DFT results

Task: estimate the DFT-r2SCAN result for CrRh5Pt2 (I4/mmm).
Answer: (ρλ)_max (worst transport axis) 6.95 ×10⁻¹⁶ Ω m² and current spin polarization 38 %

Task: estimate the DFT-r2SCAN result for FeRuP (Pnma).
Answer: (ρλ)_max (worst transport axis) 34.9 ×10⁻¹⁶ Ω m²

Task: estimate the DFT-r2SCAN result for Hf4PdGa (I422).
Answer: (ρλ)_max (worst transport axis) 28.4 ×10⁻¹⁶ Ω m²

Q: What does DFT-r2SCAN give for Y5MgAu6 (Immm)?
A: The (ρλ)_max (worst transport axis) is 17.9 ×10⁻¹⁶ Ω m².

Task: estimate the r2SCAN+rVV10 result for uranium antimonide (USb) (R-3m).
Answer: (ρλ)_max (worst transport axis) 60.0 ×10⁻¹⁶ Ω m² and current spin polarization -12 %

Task: estimate the DFT-r2SCAN result for CrFe2Ru (P4/mmm).
Answer: (ρλ)_max (worst transport axis) 8.33 ×10⁻¹⁶ Ω m² and current spin polarization -31 %

Task: estimate the DFT-r2SCAN result for Rh2IrZn9 (P-1).
Answer: (ρλ)_max (worst transport axis) 18.3 ×10⁻¹⁶ Ω m²

Task: estimate the DFT-r2SCAN result for silver selenide (Ag2Se) (Cmcm).
Answer: (ρλ)_max (worst transport axis) 314 ×10⁻¹⁶ Ω m²

Q: What does DFT-r2SCAN give for MgCuZn (Imma)?
A: The (ρλ)_max (worst transport axis) is 13.4 ×10⁻¹⁶ Ω m².

Task: estimate the DFT-r2SCAN result for Sr2Au17 (R-3m).
Answer: (ρλ)_max (worst transport axis) 30.2 ×10⁻¹⁶ Ω m²

Task: estimate the DFT-r2SCAN result for V6MoRh5 (P2/m).
Answer: (ρλ)_max (worst transport axis) 30.8 ×10⁻¹⁶ Ω m²

Task: estimate the DFT-r2SCAN result for TaRuRh2 (P4/mmm).
Answer: (ρλ)_max (worst transport axis) 8.11 ×10⁻¹⁶ Ω m²